Computed values

Task: estimate the HSE06 on r²SCAN geometries result for an O atom (neighbours Zn at 1.89 Å (which has 4 O), Zn at 1.91 Å (4 O), In at 2.19 Å (6 O), Zn at 2.45 Å (5 O); 3.4 Å from the defect) at an O vacancy holding one H (charge 0; as H on metal; the missing O was bonded to 1 In and 2 Zn; nearest metals Zn at 1.9 Å, In at 2.2 Å, Zn at 2.2 Å, In at 2.8 Å and Zn at 3.1 Å) in amorphous mixed oxide of indium, gallium and zinc in the atomic proportions 2:1:3 (remark: not checked against measurements; a learned potential made the glass; it may ionize in a larger cell; this form is never the stable one in HSE06).
Answer: isotropic component of the ¹⁷O hyperfine tensor -30.0 MHz, ¹⁷O hyperfine coupling A_xx (smallest-magnitude principal value) -22.8 MHz, principal ¹⁷O hyperfine coupling constant of intermediate magnitude -22.9 MHz and largest-magnitude principal value of the ¹⁷O hyperfine tensor -44.3 MHz

Q: What does LAK on r²SCAN geometries give for an O atom (neighbours Ga at 1.83 Å (which has 4 O), Zn at 1.89 Å (4 O), In at 2.08 Å (3 O); 3.51 Å from the defect) at an O vacancy holding one H (charge 0; as H on metal; the missing O was bonded to 4 Zn; nearest metals Zn at 1.8 Å, Zn at 2.2 Å, Zn at 2.8 Å, Zn at 2.9 Å and In at 3.4 Å) in amorphous mixed oxide of indium, gallium and zinc in the atomic proportions 1:3:6 (remark: not checked against measurements; a learned potential made the glass; it may ionize in a larger cell; this form is never the stable one in HSE06)?
A: The isotropic component of the ¹⁷O hyperfine tensor is -98.0 MHz, the ¹⁷O hyperfine coupling A_xx (smallest-magnitude principal value) is -86.0 MHz, the principal ¹⁷O hyperfine coupling constant of intermediate magnitude is -87.0 MHz and the largest-magnitude principal value of the ¹⁷O hyperfine tensor is -121 MHz.

Task: estimate the HSE06 on r²SCAN geometries result for an O atom (neighbours Ga at 1.86 Å (which has 4 O), Zn at 2.06 Å (3 O), Zn at 2.09 Å (4 O), In at 2.20 Å (4 O); 6.91 Å from the defect) at an O vacancy (charge +1; the missing O was bonded to 1 In, 1 Ga and 2 Zn; nearest metals Ga at 2.0 Å, In at 2.1 Å, Zn at 2.7 Å, Zn at 2.8 Å and In at 3.3 Å) in low-density a-InGaZnO4 model with ρ = 4.75 g·cm⁻³ (remark: not checked against measurements; a learned potential made the glass; this form is never the stable one in HSE06).
Answer: isotropic component of the ¹⁷O hyperfine tensor -76.5 MHz, ¹⁷O hyperfine coupling A_xx (smallest-magnitude principal value) -66.6 MHz, principal ¹⁷O hyperfine coupling constant of intermediate magnitude -66.7 MHz and largest-magnitude principal value of the ¹⁷O hyperfine tensor -96.1 MHz

Task: estimate the HSE06 on r²SCAN geometries result for an O atom (neighbours Zn at 1.88 Å (which has 3 O), In at 2.04 Å (3 O), In at 2.15 Å (6 O); 2.84 Å from the defect) at an O vacancy holding one H (charge 0; as H on metal; the missing O was bonded to 1 In, 1 Ga and 1 Zn; nearest metals Ga at 2.0 Å, In at 2.1 Å, Zn at 2.5 Å, Zn at 3.3 Å and Zn at 3.7 Å) in amorphous mixed oxide of indium, gallium and zinc in the atomic proportions 5:1:6 (remark: not checked against measurements; a learned potential made the glass; it may ionize in a larger cell; this form is never the stable one in HSE06).
Answer: isotropic component of the ¹⁷O hyperfine tensor -21.2 MHz, ¹⁷O hyperfine coupling A_xx (smallest-magnitude principal value) -9.8 MHz, principal ¹⁷O hyperfine coupling constant of intermediate magnitude -10.4 MHz and largest-magnitude principal value of the ¹⁷O hyperfine tensor -43.6 MHz

Q: What does HSE06 on r²SCAN geometries give for an O atom (neighbours Zn at 1.95 Å (which has 4 O), In at 2.16 Å (5 O), In at 2.17 Å (5 O); 3.26 Å from the defect) at an O vacancy with one H 3.6 Å away (charge 0; as H on metal; the missing O was bonded to 1 In, 1 Ga and 2 Zn; the metals nearest to the vacant site are In at 2.0 Å, In at 2.0 Å, Zn at 2.1 Å, Ga at 2.6 Å and Zn at 3.3 Å) in amorphous mixed oxide of indium, gallium and zinc in the atomic proportions 1:1:2 (remark: not checked against measurements; a learned potential made the glass; it may ionize in a larger cell; this form is never the stable one in HSE06)?
A: The isotropic component of the ¹⁷O hyperfine tensor is -89.0 MHz, the ¹⁷O hyperfine coupling A_xx (smallest-magnitude principal value) is -81.0 MHz, the principal ¹⁷O hyperfine coupling constant of intermediate magnitude is -81.0 MHz and the largest-magnitude principal value of the ¹⁷O hyperfine tensor is -106 MHz.

Task: estimate the HSE06 on r²SCAN geometries result for an O atom (neighbours Ga at 1.83 Å (which has 4 O), Ga at 1.84 Å (3 O), In at 2.15 Å (5 O); 2.96 Å from the defect) at an O vacancy holding one H (charge 0; as H on metal; the missing O was bonded to 1 In and 2 Ga; nearest metals Ga at 1.7 Å, Ga at 1.9 Å, In at 2.4 Å, Ga at 3.4 Å and Zn at 3.5 Å) in amorphous mixed oxide of indium, gallium and zinc in the atomic proportions 1:4:1 (remark: not checked against measurements; a learned potential made the glass; it may ionize in a larger cell; this form is never the stable one in HSE06).
Answer: isotropic component of the ¹⁷O hyperfine tensor -70.5 MHz, ¹⁷O hyperfine coupling A_xx (smallest-magnitude principal value) -61.6 MHz, principal ¹⁷O hyperfine coupling constant of intermediate magnitude -62.3 MHz and largest-magnitude principal value of the ¹⁷O hyperfine tensor -87.6 MHz

Task: estimate the LAK on r²SCAN geometries result for an O atom (neighbours Ga at 1.89 Å (which has 4 O), Ga at 1.94 Å (4 O), Zn at 2.01 Å (4 O); 2.6 Å from the defect) at an O vacancy with one H 2.3 Å away (charge 0; as H on metal; the missing O was bonded to 3 Ga; the metals nearest to the vacant site are Ga at 1.6 Å, Ga at 1.7 Å, Ga at 1.9 Å, Zn at 3.2 Å and Ga at 3.3 Å) in amorphous gallium-zinc oxide (5:1 Ga:Zn) (remark: not checked against measurements; a learned potential made the glass; this form is never the stable one in HSE06).
Answer: isotropic component of the ¹⁷O hyperfine tensor -193 MHz, ¹⁷O hyperfine coupling A_xx (smallest-magnitude principal value) -177 MHz, principal ¹⁷O hyperfine coupling constant of intermediate magnitude -177 MHz and largest-magnitude principal value of the ¹⁷O hyperfine tensor -225 MHz

Q: What does r2SCAN meta-GGA give for an O atom (neighbours Ga at 1.85 Å (which has 4 O), In at 2.09 Å (5 O), In at 2.21 Å (5 O); 2.16 Å from the defect) at an O vacancy (charge +1; the missing O was bonded to 1 In and 2 Ga; nearest metals Ga at 1.8 Å, In at 2.0 Å, Ga at 2.2 Å, Zn at 3.0 Å and In at 3.2 Å) in amorphous mixed oxide of indium, gallium and zinc in the atomic proportions 2:3:1 (remark: not checked against measurements; a learned potential made the glass; this form is never the stable one in HSE06)?
A: The isotropic component of the ¹⁷O hyperfine tensor is -54.1 MHz, the ¹⁷O hyperfine coupling A_xx (smallest-magnitude principal value) is -42.1 MHz, the principal ¹⁷O hyperfine coupling constant of intermediate magnitude is -42.3 MHz and the largest-magnitude principal value of the ¹⁷O hyperfine tensor is -77.9 MHz.

Q: What does r2SCAN meta-GGA give for an O atom (neighbours Ga at 1.91 Å (which has 3 O), Zn at 2.01 Å (4 O), Zn at 2.09 Å (4 O), Zn at 2.11 Å (4 O); 3.04 Å from the defect) at an O vacancy holding one H (charge 0; as H on metal; the missing O was bonded to 1 Ga and 2 Zn; nearest metals Ga at 1.6 Å, Zn at 1.9 Å, Zn at 1.9 Å, Zn at 2.9 Å and Ga at 3.2 Å) in amorphous Ga-Zn oxide (Ga:Zn = 1:5) (remark: not checked against measurements; a learned potential made the glass; it may ionize in a larger cell; this form is never the stable one in HSE06)?
A: The isotropic component of the ¹⁷O hyperfine tensor is -54.1 MHz, the ¹⁷O hyperfine coupling A_xx (smallest-magnitude principal value) is -42.9 MHz, the principal ¹⁷O hyperfine coupling constant of intermediate magnitude is -43.3 MHz and the largest-magnitude principal value of the ¹⁷O hyperfine tensor is -76.1 MHz.